Calculated properties

With rev-vdW-DF2, we obtain for an ordered monolayer of the carboxylic acid C8H8O2 (R-COOH → RCOO* + ½ H2, R = benzyl) on pristine Ta(110) (5.21 molecules per nm², 2 per cell) (remark: this kind of calculation missed its lab check; a carboxylate has bent over, and binds through its carbon too) a monolayer thickness (top atom of the uncoated surface to top atom of the molecules, excluding H) of 7.1 Å.
Calculations on an ordered monolayer of the alkyne C10H18 (Si-H* + R-C≡CH → Si-CH=CHR*, R = octyl) on Si(110), with one H on each top Si atom (3.19 molecules per nm², 2 per cell) with rev-vdW-DF2 (remark: this kind of calculation missed its lab check) yield a monolayer thickness (top atom of the uncoated surface to top atom of the molecules, excluding H) of 8.4 Å.
With rev-vdW-DF2, we obtain for an ordered monolayer of the carboxylic acid C19H38O2 (R-COOH → RCOO* + H*, R = octadecyl, H* on a surface anion) on bare tetragonal SrTiO3(001), SrO-ended (3.3 molecules per nm², 1 per cell) (remark: this kind of calculation missed its lab check) a monolayer thickness (top atom of the uncoated surface to top atom of the molecules, excluding H) of 15.5 Å.
With rev-vdW-DF2, we obtain for an ordered monolayer of the alkyne C10H18 (R-C≡CH → RCC* + ½ H2, R = octyl) on bare RuAl(110) (5.32 molecules per nm², 2 per cell) (remark: this kind of calculation missed its lab check; r2SCAN+rVV10's magnetism here may be an artefact) a monolayer thickness (top atom of the uncoated surface to top atom of the molecules, excluding H) of 12.0 Å.
Calculations on an ordered monolayer of the amine C12H27N (R-NH2 → RNH2*, R = dodecyl) on pristine Pt(111) (5 molecules per nm², 1 per cell) with rev-vdW-DF2 (remark: this kind of calculation missed its lab check) yield a monolayer thickness (top atom of the uncoated surface to top atom of the molecules, excluding H) of 15.2 Å.
With rev-vdW-DF2, we obtain for an ordered monolayer of the phosphonic acid C6H6F9O3P (R-PO(OH)2 → RPO3H* + ½ H2, R = 1H,1H,2H,2H-perfluorohexyl) on pristine Au(111) (3.43 molecules per nm², 1 per cell) (remark: this kind of calculation missed its lab check; without the herringbone reconstruction) a monolayer thickness (top atom of the uncoated surface to top atom of the molecules, excluding H) of 10.5 Å.
With rev-vdW-DF2, we obtain for an ordered monolayer of the phosphonic acid C10H6F17O3P (R-PO(OH)2 → RPO3* + H2, R = 1H,1H,2H,2H-perfluorodecyl) on bare (110)-oriented NiAl surface (3.46 molecules per nm², 2 per cell) (remark: this kind of calculation missed its lab check) a monolayer thickness (top atom of the uncoated surface to top atom of the molecules, excluding H) of 14.5 Å.
With rev-vdW-DF2, we obtain for an ordered monolayer of the phosphonic acid C12H24F3O3P (R-PO(OH)2 → RPO3H* + ½ H2, R = 12,12,12-trifluorododecyl) on pristine Ir(111) (4.49 molecules per nm², 2 per cell) (remark: this kind of calculation missed its lab check) a monolayer thickness (top atom of the uncoated surface to top atom of the molecules, excluding H) of 16.7 Å.
Calculations on an ordered monolayer of the carboxylic acid C13H10O2 (R-COOH → RCOO* + H*, R = biphenyl-4-yl, H* on a surface anion) on bare (-111) surface of the monoclinic polymorph of ZrO2 (4.51 molecules per nm², 2 per cell) with rev-vdW-DF2 (remark: this kind of calculation missed its lab check) yield a monolayer thickness (top atom of the uncoated surface to top atom of the molecules, excluding H) of 10.2 Å.
Calculations on an ordered monolayer of the carboxylic acid C12H24O3 (R-COOH → RCOO* + ½ H2, R = 11-hydroxyundecyl) on pristine Ni(111) (3.85 molecules per nm², 1 per cell) with rev-vdW-DF2 (remark: this kind of calculation missed its lab check) yield a monolayer thickness (top atom of the uncoated surface to top atom of the molecules, excluding H) of 12.9 Å.
With rev-vdW-DF2, we obtain for an ordered monolayer of the carboxylic acid C7H6O2 (R-COOH → RCOO* + H*, R = phenyl, H* on a surface anion) on bare (110)-oriented RuO2 surface (2.55 molecules per nm², 1 per cell) (remark: this kind of calculation missed its lab check; r2SCAN+rVV10's magnetism here may be an artefact; without spin, though the layer may be magnetic) a monolayer thickness (top atom of the uncoated surface to top atom of the molecules, excluding H) of 5.5 Å.
Calculations on an ordered monolayer of the alkyne C8H6 (R-C≡CH → RCC* + ½ H2, R = phenyl) on pristine Co(0001) (3.81 molecules per nm², 2 per cell) with rev-vdW-DF2 (remark: this kind of calculation missed its lab check) yield a monolayer thickness (top atom of the uncoated surface to top atom of the molecules, excluding H) of 5.3 Å.